Simulation summary

Q: What does GGA-PBEsol give for CdNa$_2$Cl$_4$ (Cmmm) (on the lattice of Na2CdBr4)?
A: The static dielectric constant is 8.3.

Task: estimate the PET-OMAD-S (machine-learned potential) result for tantalum pentoxide (Ta$_2$O$_5$) (Cmmm) (at 3 GPa) (remark: without LO-TO splitting).
Answer: highest zone-center phonon frequency 852 cm⁻¹

Q: What does r²SCAN give for Ga$_3$Ti$_4$Y$_4$Ge (I4mm) (remark: doubtful; without LO-TO splitting)?
A: The highest zone-center phonon frequency is 240 cm⁻¹.

Q: What does HSE give for K$_2$SCl$_6$ (Fm$\bar{3}$m)?
A: The formation energy is -0.96 eV per atom.

Task: estimate the GGA-PBEsol result for SnGe$_8$Pb$_3$ (Pmm2) (at 1.5 GPa).
Answer: density of states within about 0.4 eV of the Fermi level 0.172 states/eV per atom

Task: estimate the r²SCAN result for WFe3 (Pm-3m).
Answer: density 12.18 g/cm³, mean distance to the nearest neighbour 2.568 Å, lattice constant a 3.631 Å and mean distance from the Fe site to its 12 nearest neighbours 2.568 Å

Q: What does r²SCAN give for SnSiGe$_2$ (Pmm2) (at 4.5 GPa)?
A: The lattice constant a is 4.033 Å, the lattice constant b is 4.052 Å, the lattice constant c is 5.751 Å, the density is 5.160 g/cm³, the mean distance to the nearest neighbour is 2.442 Å and the shortest distance from Si to its first shell of neighbours is 2.401 Å.

Q: What does HSE give for Fe2CoB2 (P2/m) (remark: doubtful: the run may have ended in a false, metastable or unconverged electronic or spin state)?
A: The net magnetic moment is 1.46 μB per atom.

Q: What does rev-vdW-DF2 give for LiPtTi$_4$ (P4/mmm)?
A: The volume is 16.7 Å³ per atom.

Q: What does r²SCAN give for SnPb3C2Ge2 (Pmm2)?
A: The volume is 24.2 Å³ per atom.

Task: estimate the PET-OMat-S (machine-learned potential) result for Sn$_3$SiGe$_4$ (Cm) (+3% uniaxial strain along [001], other dimensions held).
Answer: energy relative to the unstrained cell 6.273 meV/atom and uniaxial stress, positive in tension 2.366 GPa

Q: What does LDA+U give for TiCd$_6$O$_8$ (Fm$\bar{3}$m)?
A: The lowest optical phonon at the zone centre (negative if imaginary) is 56.24 cm⁻¹.